Calculated properties

- Pnma GeS(001) on P21/c Mg3P2O8(011): r²SCAN+rVV10 interfacial work of separation 0.19 J m⁻², shortest nearest-neighbour distance across the interface 2.75 Å, interfacial dipole shift -0.16 eV
- cubic CsAu(110) covered by hexagonal ScAl3C3(0001): r²SCAN+rVV10 interfacial work of separation 1.41 J m⁻², shortest nearest-neighbour distance across the interface 2.73 Å, interfacial dipole shift -0.06 eV
- monoclinic Ca3WO6(001) covered by cubic BN(100): r²SCAN+rVV10 interfacial work of separation 2.54 J m⁻², shortest nearest-neighbour distance across the interface 1.39 Å, interfacial dipole shift 2.50 eV
- Sc on BP(001): r2SCAN interface energy -1.59 J m⁻²
- crystalline Ta3AlN4 on a-ZrO2, interfacial oxygen 2 nm⁻²: r2SCAN (remark: a learned potential made the glass) metal work function after separation from the dielectric 5.144 eV, unrelaxed work of separation 2.751 J m⁻²
- film of cubic YPt3(100) on tetragonal NdOCl(001): r²SCAN+rVV10 with HSE06 band edges (remark: this method failed a lab check: a barrier's change between two metals on one substrate; 4f levels left out) n-type Schottky barrier 2.06 eV, p-type Schottky barrier 3.87 eV
- ScPd3/InGaP2(001): r2SCAN interface energy 0.02 J m⁻²
- a-SiO0.44N1.04/GaN gate stack: dielectric-dependent PBE0 (remark: a learned potential made the glass) theoretical band gap of the dielectric 5.788 eV
- VIr/O-terminated diamond(110): r2SCAN interface energy -2.39 J m⁻²
- tetragonal CdSnP2(101) covered by cubic CdSe(110): r²SCAN+rVV10 interfacial work of separation 0.73 J m⁻², shortest nearest-neighbour distance across the interface 2.51 Å, interfacial dipole shift 0.50 eV
- a-Ho0.6Al0.4O1.5/GaN gate stack: r2SCAN (remark: a learned potential made the glass) density of the insulating layer 6.578 g/cm³, insulator's high-frequency relative permittivity ε_∞ 3.367
- ZnSe/Zn0.6875Mg0.3125S0.0625Se0.9375 heterojunction, pseudomorphic on ZnSe(001): HSE06 + spin-orbit coupling conduction band step from ZnSe to Zn0.6875Mg0.3125S0.0625Se0.9375 0.034 eV, valence band step from Zn0.6875Mg0.3125S0.0625Se0.9375 to ZnSe 0.268 eV, theoretical band gap E_g of ZnSe 2.323 eV, theoretical band gap E_g of Zn0.6875Mg0.3125S0.0625Se0.9375 2.626 eV
- a-Lu2O3/InGaSb2 gate stack: r2SCAN (remark: a learned potential made the glass; this method failed its lab check) density of the insulating layer 9.266 g/cm³, insulator's high-frequency relative permittivity ε_∞ 3.665
- P63/mmc AuSn(0001) on Fm-3m K2SiF6(111): r²SCAN+rVV10 (remark: this method failed a lab check: work of separation) interfacial work of separation 0.36 J m⁻²
- interface between Cu(001) and NaTaO3(010): r²SCAN+rVV10 equilibrium interfacial distance d_0 2.17 Å
- W/AlGaN2(0001): r²SCAN with HSE06 band edges (remark: this method failed its lab check) n-type Schottky barrier 1.96 eV, p-type Schottky barrier 2.23 eV
- film of cubic Rh2P(110) on tetragonal InGaSb2(100) [zincblende (110)]: r²SCAN+rVV10 with HSE06 band edges (remark: this method failed a lab check: a barrier's change between two metals on one substrate) n-type Schottky barrier 0.03 eV, p-type Schottky barrier 0.09 eV
- film of hexagonal CrSb(0001) on rhombohedral UO2F2(0001): r²SCAN+rVV10 with HSE06 band edges (remark: this method failed a lab check: a barrier's change between two metals on one substrate) n-type Schottky barrier 1.10 eV, p-type Schottky barrier 3.21 eV
- tetragonal CuInS2(110) deposited on cubic BeTe(110): r²SCAN+rVV10 (remark: this method missed its lab check) conduction band step from BeTe to CuInS2 -1.78 eV
- P63/mmc MoSe2(0001) on P21/c Ba3As14(011): r²SCAN+rVV10 with HSE06 band edges valence band step from Ba3As14 to MoSe2 -0.07 eV, conduction band step from Ba3As14 to MoSe2 -0.43 eV
- cubic LaAlO3(110) covered by tetragonal Ga2AsP(100) [zincblende (110)]: r²SCAN+rVV10 interfacial work of separation 1.57 J m⁻², shortest nearest-neighbour distance across the interface 1.96 Å, interfacial dipole shift 1.64 eV
- tetragonal Ag4SiO4(101) covered by hexagonal WC(10-11): r²SCAN+rVV10 shortest nearest-neighbour distance across the interface 1.97 Å, interfacial dipole shift -0.47 eV
- Y2Au on InGaP2(001): r²SCAN with HSE06 band edges (remark: this method failed its lab check) n-type Schottky barrier 0.25 eV, p-type Schottky barrier 1.49 eV
- film of cubic TbHg(110) on trigonal HfS2(0001): r²SCAN+rVV10 with HSE06 band edges (remark: this method failed a lab check: a barrier's change between two metals on one substrate; 4f levels left out) n-type Schottky barrier 0.22 eV, p-type Schottky barrier 1.63 eV